DFT results

formula, space group, method, result
Cu1 Rb2 Se4 Ta1, No. 70, r2SCAN+rVV10, occupied Se 4p band center relative to the valence band maximum -2.25 eV
CaHgGa2Cl8, R-3, r2SCAN+rVV10, occupied Cl 3p band center relative to the valence band maximum -3.61 eV
Ca1 Cs2 Eu1 Sb2, No. 115, r2SCAN+rVV10, occupied Sb 5s band center relative to the valence band maximum -8.75 eV; Sb 5p orbital occupancy per atom 4.5; occupied Sb 5p band center relative to the valence band maximum -1.89 eV
Bi1 Ca2 Cl8 K1, No. 10, r2SCAN+rVV10, occupied Cl 3p band center relative to the valence band maximum -1.32 eV
Rb2MnPo2S6, P63/mcm, r2SCAN+rVV10, occupied S 3p band center relative to the valence band maximum -2.50 eV
Ba1 Ge1 Se4 Sr1, No. 11, r2SCAN+rVV10, occupied Se 4p band center relative to the valence band maximum -1.90 eV
chalcopyrite copper gallium selenide, -, r2SCAN, occupied Se 4p band center relative to the valence band maximum -3.90 eV
BaThI6, Cc, r2SCAN+rVV10, occupied I 5p band center relative to the valence band maximum -1.29 eV